Computed values

Task: estimate the PET-OMAD-S (machine-learned potential) result for a Ru₂BaBP(100) slab [I4mm, tetragonal] (8.0 Å film).
Answer: surface energy σ 1.75 J/m²

Task: estimate the r2SCAN+SOC result for a TaHfC₂(110) slab [P4/nmm, tetragonal] (6.8 Å film) (remark: doubtful: it includes the strain energy of another functional's geometry).
Answer: surface energy σ 1.68 J/m²

Q: What does hybrid DFT (HSE06) give for a CuAsSe₂(100) slab [Pna2₁, orthorhombic] (7.6 Å film)?
A: The surface energy σ is 0.09 J/m².

Task: estimate the DFT (LDA) result for a SnZnCs₂Te₄(100) slab [I4̄2m, tetragonal] (4.5 Å film) (remark: doubtful: it includes the strain energy of another functional's geometry).
Answer: surface energy σ 0.24 J/m²

Task: estimate the DFT (LDA) result for the (010) surface of IrN2 [P21/c] (7.3 Å film) (remark: doubtful: it includes the strain energy of another functional's geometry).
Answer: surface energy σ 2.98 J/m²

Task: estimate the HISS result for a HgTl₂SiTe₄(001) slab [I4̄2m, tetragonal] (14.0 Å film) (remark: doubtful: it includes the strain energy of another functional's geometry).
Answer: surface energy σ 0.68 J/m²

Q: What does DFT (PBEsol) give for a ZrMgSb₂(101̄0) slab [P3̄m1, trigonal] (14.1 Å film)?
A: The surface energy σ is 0.86 J/m².

Q: What does SOGGA give for the (0001) surface of Fe6ZrGe4 [R-3m] (19.7 Å film) (remark: not the ground state; doubtful: it includes the strain energy of another functional's geometry)?
A: The surface energy σ is 1.94 J/m².

Task: estimate the DFT (PBEsol) result for a WV₂Si₆(001) slab [C222, orthorhombic] (6.4 Å film).
Answer: surface energy σ 2.38 J/m²

Q: What does DFT (PBEsol) give for the (110) surface of Ti8AlSb2 [C2/m] (11.8 Å film)?
A: The surface energy σ is 1.96 J/m².

Q: What does DFT (r2SCAN) give for a BPSe₄(100) slab [I4̄, tetragonal] (8.4 Å film)?
A: The surface energy σ is 0.53 J/m².

Task: estimate the PET-MAD-S 1.6 (machine-learned potential) result for the (100) surface of InSn3 [I4/mmm] (7.0 Å film).
Answer: surface energy σ 0.38 J/m²

Q: What does SOGGA give for the (112̄0) surface of rubidium hexafluororuthenate(V) [R3̄m, rhombohedral] (11.7 Å film) (remark: doubtful: it includes the strain energy of another functional's geometry)?
A: The surface energy σ is 0.08 J/m².

Q: What does DFT (r2SCAN) give for an AgAu(001) slab [Pmma, orthorhombic] (10.0 Å film)?
A: The surface energy σ is 0.88 J/m².

Task: estimate the SevenNet-0 (machine-learned potential) result for the (100) surface of WTi3Mo2C6 [C2/m] (13.7 Å film).
Answer: surface energy σ 2.70 J/m²

Task: estimate the optB86b-vdW result for the (11-20) surface of MgZn3Se3Te [R3m] (10.3 Å film) (remark: doubtful: it includes the strain energy of another functional's geometry).
Answer: surface energy σ 0.47 J/m²